hydroxylated wurtzite ZnO(0001), with 5.6 bridging OH per nm², in-plane supercell area: 1.08 nm2 / r2SCAN+rVV10 (remark: the polar slab has an unscreened field) / valence band maximum of the slab relative to vacuum: -4.23 eV / LUMO energy of the slab with respect to the vacuum level: -2.66 eV
amorphous Si$_{28}$B$_{6}$P$_{4}$O$_{75}$ (BPSG, 3 B : 2 P : 14 Si), reaction Si-O + H2O → Si-OH + H-O of one molecule with one Si-O bond, for one 1.62 Å Si–O bond chosen for its low-energy transition state, attacked Si coordinated by 4 O, leaving O by 2 Si, Si–O–Si angle 144° / rev-vdW-DF2 on r2SCAN+rVV10 geometries (remark: not checked against measurements; the glass is a bond-switching model) / pre-reactive complex energy relative to the separated reactants (free molecule and empty glass): -0.43 eV
interstitial Se inside the layer in free-standing monolayer MoSSe (Janus 2H) / HSE06 (remark: the same atoms are lower as another defect; such values missed their lab check) / acceptor ionization energy (0/1−): 2.00 eV / E$_{CBM}$ - E(0/1−): 0.11 eV / Fermi-level position of the 0/-1 charge-state transition, with the vacuum level as zero: -4.07 eV
unimolecular decomposition C$_{5}$F$_{10}$O⁻ → F⁻ + CF$_{3}$C(O)C(CF$_{3}$)$_{2}$ in vacuum, parent molecule: perfluoro(3-methyl-2-butanone) / ωB97M-V//ωB97X-D3(BJ) (remark: not checked against measurements) / 0 K dissociation energy: 2.64 eV